Task: estimate the HSE06 hybrid DFT result for Cs2IBr3F2 in I4mm (remark: doubtful).
Answer: orientationally averaged effective hole mass (harmonic average) 2.038 m₀

Task: estimate the MGGAC result for a 2D slab of I₆Li₂Te in R3̄, no. 148 (2 layers).
Answer: orientationally averaged effective hole mass (harmonic average) 1.440 m₀

Task: estimate the r2SCAN meta-GGA result for Cd₃MgSe₄Te₂Zn₂ in Cm, no. 8.
Answer: orientationally averaged effective hole mass (harmonic average) 0.347 m₀ and E_mix (ref. MgCd₃Zn₂Se₆ and MgCd₃Zn₂Te₆, both Cm) 14.26 meV/atom

Task: estimate the r2SCAN meta-GGA result for Al₄As₂InSb₃ in Cm, no. 8.
Answer: orientationally averaged effective hole mass (harmonic average) 0.205 m₀

Task: estimate the DFT-LDA result for HfS₈Sn₂Zr in I4̄m2, no. 119.
Answer: orientationally averaged effective hole mass (harmonic average) 1.478 m₀

Task: estimate the rVV10 result for a 2D slab of PtS₆SnTi in R3, no. 146 (4 layers).
Answer: orientationally averaged effective hole mass (harmonic average) 2.673 m₀

Q: What does DFT-LDA give for LiNbO3-type zinc metagermanate in R3c, no. 161?
A: The orientationally averaged effective hole mass (harmonic average) is 2.603 m₀.

Q: What does DFT (PBEsol) give for Al₃Co₃Li₃NbTa₂ in Imm2, no. 44 (remark: doubtful)?
A: The orientationally averaged effective hole mass (harmonic average) is 0.419 m₀.